Compound, Symmetry, System, Functional, Remark, Result
CoNbVO6, P1, -, PBEsol, -, formation energy from the elements -2.1 eV per atom
Hg3S2Te, Imm2, -, HSE06, -, calculated band gap 0.0 eV
RhAsTe, P213, -, LDA, -, cell volume per atom 19 Å3/atom
SrAuSi, Pmma, -, r²SCAN, -, unit-cell edge length a 4.028 angstrom; cell parameter along the b axis 4.570 angstrom; lattice parameter c 8.013 angstrom; volumetric mass density 7.039 g/cc; mean NN distance 2.684 angstrom
Hg3Sb2I2, P-1, -, r2SCAN+D3(BJ), -, cell volume per atom 36 Å3/atom
BTe, Fmm2, -, PET-MAD-S 1.6+D3(BJ) (machine-learned potential), -, cell volume per atom 21 Å3/atom
gold gallium selenide AuGaSe2, P-4m2, -, r²SCAN, -, cell volume per atom 25 Å3/atom
Mg3Zr2 intermetallic, R-3m, under biaxial strain of +1% in the (0001) plane, r²SCAN, -, electronic density of states near the Fermi level (within about 0.2 eV) 0.613 states/eV per atom; energy difference ΔE with respect to the unstrained lattice 1.722 meV atom⁻¹; mean in-plane stress σ∥ (positive = tensile) 1.288 GPa
Na2HgSnSe3S, P1, -, HSE06, -, calculated band gap 2.1 eV
AgI, Cmme, -, optB88-vdW, doubtful: it relaxed to a cell whose proportions differ from the given one's by over 8%, lowest zone-center optical phonon frequency (negative if imaginary) -31.73 cm-1
zirconium nickel phosphide ZrNi2P2, I4/mmm, under biaxial strain of +0.5% in the (100) plane, MS-B86bl, -, electronic density of states near the Fermi level (within about 0.2 eV) 0.346 states/eV per atom; energy difference ΔE with respect to the unstrained lattice 0.722 meV atom⁻¹; mean in-plane stress σ∥ (positive = tensile) 1.747 GPa
FeRu2Co3Ga6, C2/m, -, SOGGA11, -, formation energy from the elements -0.2 eV per atom
LiInTe2, P-3m1, at 4 GPa, PBEsol, -, lowest zone-center optical phonon frequency (negative if imaginary) 101.2 cm-1
SiZrCN, R3m, -, HSE06, -, calculated band gap 0.0 eV
CsRbLi2TiSe4, P2, -, N12-SX, -, calculated band gap 2.9 eV
Ta3VC2Si2, Pm, -, PBEsol, "doubtful: the average over energy may be far from the value at the Fermi level itself, and can even change the other way", electronic density of states near the Fermi level (within about 0.2 eV) 0.489 states/eV per atom